We ran rev-vdW-DF2 on SnSSe (Se-Sn-S from the top) on SnSe₂ halfway between AbC AcB and AbC BaC stacking (sites lettered from the bottom, anions in capitals, strained to a common lattice) (remark: not checked against measurements) and found that its out-of-plane potential difference (top minus bottom, in vacuum) is 218.5 mV.
When a bilayer of ZrSSe (Se-Zr-S from the bottom) on HfSe2 in AbC CbA stacking (sites lettered from the bottom, anions in capitals, strained to a common lattice) is calculated with rev-vdW-DF2 (remark: not checked against measurements), the out-of-plane potential difference (top minus bottom, in vacuum) is 16.0 mV.
We ran HSE06-D3(BJ) on r2SCAN+rVV10 geometries on AbC BaC-stacked HfSSe on HfSe₂, with HfSSe ordered S-Hf-Se from the bottom (sites lettered from the bottom, anions in capitals, strained to a common lattice) (remark: not checked against measurements) and found that its out-of-plane potential difference (top minus bottom, in vacuum) is -75.1 mV.
We ran rev-vdW-DF2 on the SeWS/SWSe bilayer of Janus WSSe in the AbA BcB configuration (under a vertical pressure of 8 GPa, sites lettered from the bottom, anions in capitals) (remark: not checked against measurements) and found that its out-of-plane potential difference (top minus bottom, in vacuum) is -162.8 mV, its frequency of the shearing vibration between rigid layers is 31.0 cm^-1, its rigid-layer breathing mode frequency is 55.6 cm^-1, its K-point splitting of the top two valence bands is 183 meV and its average electrostatic potential at the top-layer atoms relative to the bottom-layer atoms is -162.2 mV.
When a bilayer of GaSe-type Ga2SSe (S-Ga-Ga-Se from the bottom) on GaS in AbbA CbbC stacking (sites lettered from the bottom, anions in capitals, strained to a common lattice) is calculated with HSE06-D3(BJ) on r2SCAN+rVV10 geometries (remark: not checked against measurements), the out-of-plane potential difference (top minus bottom, in vacuum) is 212.3 mV.
When a parallel bilayer of H-WTe2 on HfS2 in AbC BcB stacking (sites lettered from the bottom, anions in capitals, strained to a common lattice) is calculated with HSE06-D3(BJ) on r2SCAN+rVV10 geometries (remark: not checked against measurements; rough, as the gap is nearly or fully closed), the out-of-plane potential difference (top minus bottom, in vacuum) is 33.9 mV.
When a bilayer of GaSe-type Ga2SeTe (Se-Ga-Ga-Te from the bottom) in AbbA BaaB stacking (sites lettered from the bottom, anions in capitals) is calculated with rev-vdW-DF2 (remark: not checked against measurements), the out-of-plane potential difference (top minus bottom, in vacuum) is 675.1 mV, the frequency of the shearing vibration between rigid layers is 11.8 cm^-1 and the rigid-layer breathing mode frequency is 23.5 cm^-1.
We ran HSE06-D3(BJ) on r2SCAN+rVV10 geometries on an R-type MoSi₂N₄ bilayer with AbBcBbA BcCaCcB stacking (under a vertical pressure of 4 GPa, sites lettered from the bottom, anions in capitals) (remark: not checked against measurements) and found that its out-of-plane potential difference (top minus bottom, in vacuum) is 236.6 mV.
We ran HSE06-D3(BJ) on r2SCAN+rVV10 geometries on a bilayer of GaSe-type Ga2SSe (Se-Ga-Ga-S from the bottom) on ZrS2 in AbC AbbA stacking (sites lettered from the bottom, anions in capitals, strained to a common lattice) (remark: not checked against measurements) and found that its out-of-plane potential difference (top minus bottom, in vacuum) is -177.4 mV.
We ran HSE06-D3(BJ) on r2SCAN+rVV10 geometries on a bilayer of GaSe-type GaInS2 (S-In-Ga-S from the bottom) on HfSe2 midway between AbC AbbA and AbC BccB stacking (sites lettered from the bottom, anions in capitals, strained to a common lattice) (remark: not checked against measurements) and found that its out-of-plane potential difference (top minus bottom, in vacuum) is 389.3 mV.
When a two-layer stack of CdI₂-type ZnBr₂ atop SnS₂ in antiparallel AbC AcB order (sites lettered from the bottom, anions in capitals, strained to a common lattice) is calculated with HSE06-D3(BJ) on r2SCAN+rVV10 geometries (remark: not checked against measurements), the out-of-plane potential difference (top minus bottom, in vacuum) is 79.9 mV.
We ran rev-vdW-DF2 on an antiparallel bilayer of Sb2Te3 in AbCaB CbAcB stacking (sites lettered from the bottom, anions in capitals) (remark: not checked against measurements) and found that its out-of-plane potential difference (top minus bottom, in vacuum) is 55.9 mV, its frequency of the shearing vibration between rigid layers is 13.4 cm^-1, its rigid-layer breathing mode frequency is 21.6 cm^-1 and its average electrostatic potential at the top-layer atoms relative to the bottom-layer atoms is 53.5 mV.
When a bilayer of H-MoSeTe (Se-Mo-Te from the bottom) in AbA BcB stacking (sites lettered from the bottom, anions in capitals) is calculated with optB86b-vdW (remark: not checked against measurements), the out-of-plane potential difference (top minus bottom, in vacuum) is 1219.9 mV, the frequency of the shearing vibration between rigid layers is 17.6 cm^-1 and the rigid-layer breathing mode frequency is 27.1 cm^-1.
When a bilayer of GaSe-type Ga2SeTe (Te-Ga-Ga-Se from the bottom) on ZrSe2 in AbC AccA stacking (sites lettered from the bottom, anions in capitals, strained to a common lattice) is calculated with optB86b-vdW (remark: not checked against measurements; rough, as the gap is nearly or fully closed), the out-of-plane potential difference (top minus bottom, in vacuum) is 20.5 mV, the frequency of the shearing vibration between rigid layers is 15.3 cm^-1 and the rigid-layer breathing mode frequency is 29.0 cm^-1.
We ran HSE06-D3(BJ) on r2SCAN+rVV10 geometries on a bilayer of α-In2Se3-type In2Te3 (fourfold side down) midway between AbBcA BcCaB and AbBcA CaAbC stacking (sites lettered from the bottom, anions in capitals) (remark: not checked against measurements; a layer's own planes slip at some shifts, so it may keep its form only by symmetry) and found that its out-of-plane potential difference (top minus bottom, in vacuum) is -1977.6 mV.
When a bilayer of GaSe-type GaInS2 (S-Ga-In-S from the bottom) on GaSe in AbbA CaaC stacking (sites lettered from the bottom, anions in capitals, strained to a common lattice) is calculated with optB86b-vdW (remark: not checked against measurements), the out-of-plane potential difference (top minus bottom, in vacuum) is -347.8 mV, the frequency of the shearing vibration between rigid layers is 14.2 cm^-1 and the rigid-layer breathing mode frequency is 26.2 cm^-1.